{"compound": "Al0.75Sc0.25N with 18.8% cation-site Ge doping compensated by 6.25% cation-site vacancies in the layered-hexagonal (h-BN-type) phase, layers held planar", "system": "zero stress, one Al24Sc12Ge9N48 special quasirandom structure (SQS)", "method": "r2SCAN+rVV10", "volume/cation [Å³]": 21.65, "lattice constant ratio (c/a)": 1.271}
{"compound": "Sb-doped antipolar orthorhombic Pbca ZrO2 with 18.8% Sb on the cation sites and 4.69% charge-compensating O vacancies on the O sites", "system": "zero stress, one Zr26Sb6O61 special quasirandom structure (SQS)", "method": "r2SCAN+rVV10", "remark": "a more distorted form of the stress-free antipolar phase is lower", "volume/cation [Å³]": 34.58}
{"compound": "polar orthorhombic (Pca21) HfO2", "system": "(001) film at +3% biaxial strain, uniform polarization reversal with oxygen crossing the cation planes, through Pbcm", "method": "r2SCAN+rVV10", "volume per cation site at the transition state [Å³]": 33.13, "calculated E_gap (at the transition state) [eV]": 4.20}
{"compound": "Pca2₁ ZrO2", "system": "in-plane cell vectors of the polar phase's (001) plane scaled by -1% biaxial strain, own orientation of lowest energy", "method": "r2SCAN+rVV10", "volume/cation [Å³]": 33.44, "half the trace of the in-plane stress tensor (tensile positive) [GPa]": -4.8}
{"compound": "polar orthorhombic ZrO2 with Ti substituting for 6.25% of the cations", "system": "(001)-oriented film at -3% biaxial strain, single Zr30Ti2O64 special quasirandom structure, lowest unconstrained polarization-switching path found for 32 formula units", "method": "r2SCAN+rVV10", "volume per cation site at the transition state [Å³]": 32.29, "calculated E_gap (at the transition state) [eV]": 3.47}
{"compound": "Sc-doped antipolar orthorhombic Pbca ZrO2 with 6.25% Sc on the cation sites and 1.56% charge-compensating O vacancies on the O sites", "system": "zero stress, one Zr30Sc2O63 special quasirandom structure (SQS)", "method": "r2SCAN+rVV10", "volume/cation [Å³]": 33.66}
{"compound": "wurtzite Al0.75Sc0.25N with Ti on 18.8% of the cation sites and compensating vacancies on 6.25% of the cation sites", "system": "stress-free, one quasi-random Al24Sc12Ti9N48 cell", "method": "r2SCAN+rVV10", "volume/cation [Å³]": 22.59, "lattice constant ratio (c/a)": 1.416, "average internal parameter u": 0.4313}
{"compound": "tetragonal (P42/nmc) ZrO2 with Ge on 6.25% of the cation sites", "system": "clamped to the polar phase's (111) plane at -1% biaxial strain, in its own lowest orientation, one quasi-random Zr30Ge2O64 cell", "method": "r2SCAN+rVV10", "volume/cation [Å³]": 33.52, "half the trace of the in-plane stress tensor (tensile positive) [GPa]": -0.6}
{"compound": "polar orthorhombic Hf0.5Zr0.5O2 with Ge substituting for 6.25% of the cations", "system": "uniform cation-plane-crossing switching path through Pbcm (oxygen crosses), (001) film, ε_biax = -1%, one quasirandom Hf15Zr15Ge2O64 cell", "method": "r2SCAN+rVV10", "volume per cation site at the transition state [Å³]": 32.28, "calculated E_gap (at the transition state) [eV]": 4.16}
{"compound": "charge-compensated Lu-doped tetragonal Hf0.5Zr0.5O2 (P42/nmc) with Lu on 12.5% of cation sites and vacancies on 3.12% of O sites", "system": "zero stress, one Hf14Zr14Lu4O62 special quasirandom structure (SQS)", "method": "r2SCAN+rVV10", "volume/cation [Å³]": 33.34}
{"compound": "sphalerite-type GaN with Er occupying 41.7% of the cation sublattice", "system": "zero stress, one Ga28Er20N48 special quasirandom structure (SQS)", "method": "r2SCAN+rVV10", "volume/cation [Å³]": 27.28}
{"compound": "polar Pca21 HfO2 containing 6.25 La atoms per 100 cation sites and 1.56 compensating vacancies per 100 O sites (dopants successively filling adjacent cation sheets normal to [001])", "system": "fully relaxed Hf30La2O63 supercell", "method": "r2SCAN+rVV10", "volume/cation [Å³]": 33.67, "average anion off-centring along the polar direction, relative to the fluorite sites [Å]": 0.293}
{"compound": "lutetium-doped AlN, hexagonal BN-like polymorph with planarity enforced, 33.3% cation-site doping", "system": "film constrained in plane to the (0001) net of the wurtzite phase, equibiaxial strain 0%, alloy modeled by one Al32Lu16N48 SQS", "method": "r2SCAN+rVV10", "volume/cation [Å³]": 22.29, "lattice constant ratio (c/a)": 1.418, "half the trace of the in-plane stress tensor (tensile positive) [GPa]": -23.0}
{"compound": "La-doped wurtzite AlN with La on 16.7% of cation sites", "system": "(0001) film, in-plane biaxial strain 0%, a single quasi-random Al40La8N48 configuration", "method": "r2SCAN+rVV10", "volume/cation [Å³]": 23.68, "lattice constant ratio (c/a)": 1.600, "average internal parameter u": 0.3824, "half the trace of the in-plane stress tensor (tensile positive) [GPa]": 0.0}
{"compound": "wurtzite-type AlN with zinc substituted on 25% and titanium on 25% of the cation sites", "system": "zero stress, one Al24Zn12Ti12N48 SQS supercell, best unconstrained minimum-energy path found for switching 48 f.u.", "method": "r2SCAN+rVV10", "volume per cation site at the transition state [Å³]": 22.64, "c/a (TS)": 1.583, "calculated E_gap (at the transition state) [eV]": 1.41}
{"compound": "(La, Ta)-codoped t-ZrO2 (P42/nmc) with dopants on 3.12% and 3.12% of cation sites, respectively", "system": "zero stress, one Zr30LaTaO64 special quasirandom structure (SQS)", "method": "r2SCAN+rVV10", "volume/cation [Å³]": 33.94}
{"compound": "layered hexagonal (held flat) AlN with Gd on 8.33% of the cation sites", "system": "clamped to the wurtzite phase's (0001) plane at +2% biaxial strain, one quasi-random Al44Gd4N48 cell", "method": "r2SCAN+rVV10", "volume/cation [Å³]": 20.09, "lattice constant ratio (c/a)": 1.374, "half the trace of the in-plane stress tensor (tensile positive) [GPa]": -17.4}
{"compound": "wurtzite AlN with Sc on 50% of the cation sites", "system": "(0001) film at 0% biaxial strain, one quasi-random Al24Sc24N48 cell", "method": "r2SCAN+rVV10", "volume/cation [Å³]": 23.89, "lattice constant ratio (c/a)": 1.423, "average internal parameter u": 0.4207, "half the trace of the in-plane stress tensor (tensile positive) [GPa]": 0.0}
{"compound": "wurtzite AlN with Sc on 41.7% of the cation sites", "system": "stress-free, one quasi-random Al28Sc20N48 cell, uniform polarization reversal through the layered hexagonal structure", "method": "r2SCAN+rVV10", "volume per cation site at the transition state [Å³]": 22.64, "c/a (TS)": 1.292, "calculated E_gap (at the transition state) [eV]": 1.90}
{"compound": "polar orthorhombic (Pca21) HfO2 with Sn on 6.25% of the cation sites and uncompensated vacancies on 3.12% of the O sites", "system": "stress-free, one quasi-random Hf30Sn2O62 cell, uniform polarization reversal through the tetragonal structure", "method": "r2SCAN+rVV10", "remark": "the tetragonal structure is distorted", "volume per cation site at the transition state [Å³]": 33.47, "calculated E_gap (at the transition state) [eV]": 3.23}
{"compound": "Y-doped wurtzite GaN with Y on 33.3% of cation sites", "system": "(0001) film, in-plane biaxial strain -1%, a single quasi-random Ga32Y16N48 configuration", "method": "r2SCAN+rVV10", "volume/cation [Å³]": 26.24, "lattice constant ratio (c/a)": 1.592, "average internal parameter u": 0.3848, "half the trace of the in-plane stress tensor (tensile positive) [GPa]": -2.3}
{"compound": "charge-compensated Y-doped tetragonal Hf0.5Zr0.5O2 (P42/nmc) with Y on 12.5% of cation sites and vacancies on 3.12% of O sites", "system": "zero stress, one Hf14Zr14Y4O62 special quasirandom structure (SQS)", "method": "r2SCAN+rVV10", "volume/cation [Å³]": 33.60}
{"compound": "Y-substituted polar orthorhombic Hf0.5Zr0.5O2 with Y on 6.25% of cation sites, having compensating vacancies on 1.56% and uncompensated vacancies on 3.12% of its O sites", "system": "stress-free, one Hf15Zr15Y2O61 SQS, homogeneous ferroelectric reversal, oxygen shifting across the cation planes via the Pbcm phase", "method": "r2SCAN+rVV10", "volume per cation site at the transition state [Å³]": 32.70, "calculated E_gap (at the transition state) [eV]": 1.02}
{"compound": "wurtzite Al0.75Sc0.25N with substitutional Mg on 18.8% of cations, charge-compensated by N vacancies on 6.25% of the N sublattice", "system": "zero stress, one Al27Sc12Mg9N45 special quasirandom structure (SQS)", "method": "r2SCAN+rVV10", "volume/cation [Å³]": 23.05, "lattice constant ratio (c/a)": 1.421, "average internal parameter u": 0.4323}
{"compound": "Ga-doped wurtzite Al0.75Sc0.25N with Ga on 8.33% of cation sites", "system": "zero pressure, single Al32Sc12Ga4N48 SQS realization, uniform (no nucleation or domain walls) switching through the layered hexagonal structure", "method": "r2SCAN+rVV10", "volume per cation site at the transition state [Å³]": 21.49, "c/a (TS)": 1.285, "calculated E_gap (at the transition state) [eV]": 2.31}
{"compound": "gadolinium- and titanium-doped Pca2_1 Hf0.5Zr0.5O2 with the two dopants on 6.25% and 3.12% of the cation sites respectively and 1.56% of the O sites vacant for charge compensation", "system": "zero stress, one Zr15Hf14Gd2TiO63 special quasirandom structure (SQS)", "method": "r2SCAN+rVV10", "volume/cation [Å³]": 33.89, "average anion off-centring along the polar direction, relative to the fluorite sites [Å]": 0.262}
{"compound": "wurtzite-type AlN with zinc substituted on 4.17% and tantalum on 2.08% of the cation sites", "system": "zero stress, one Al45Zn2TaN48 special quasirandom structure (SQS)", "method": "r2SCAN+rVV10", "volume/cation [Å³]": 21.01, "lattice constant ratio (c/a)": 1.600, "average internal parameter u": 0.3819}
{"compound": "Ti-doped antipolar orthorhombic Pbca ZrO2 with 12.5% of the cation sites occupied by Ti", "system": "zero stress, one Zr28Ti4O64 special quasirandom structure (SQS)", "method": "r2SCAN+rVV10", "volume/cation [Å³]": 32.90}
{"compound": "polar orthorhombic (Pca21) ZrO2 with Y on 6.25% of the cation sites, compensating vacancies on 1.56% of the O sites and uncompensated vacancies on 3.12% of the O sites", "system": "stress-free, one quasi-random Zr30Y2O61 cell", "method": "r2SCAN+rVV10", "volume/cation [Å³]": 34.06, "average anion off-centring along the polar direction, relative to the fluorite sites [Å]": 0.266}
{"compound": "wurtzite GaN in which Zn replaces 2.08% of the cations and O replaces 2.08% of the anions", "system": "zero stress, one Ga47ZnN47O special quasirandom structure (SQS)", "method": "r2SCAN+rVV10", "volume/cation [Å³]": 22.64, "lattice constant ratio (c/a)": 1.629, "average internal parameter u": 0.3766}
{"compound": "polar orthorhombic (Pca21) HfO2 with Dy on 6.25% of the cation sites and compensating vacancies on 1.56% of the O sites", "system": "zero stress, one Hf30Dy2O63 special quasirandom structure (SQS)", "method": "r2SCAN+rVV10", "volume/cation [Å³]": 33.50, "average anion off-centring along the polar direction, relative to the fluorite sites [Å]": 0.274}
{"compound": "polar orthorhombic (Pca21) ZrO2 with La on 6.25% of the cation sites, compensating vacancies on 1.56% of the O sites and uncompensated vacancies on 1.56% of the O sites", "system": "stress-free, one quasi-random Zr30La2O62 cell", "method": "r2SCAN+rVV10", "volume/cation [Å³]": 34.44, "average anion off-centring along the polar direction, relative to the fluorite sites [Å]": 0.275}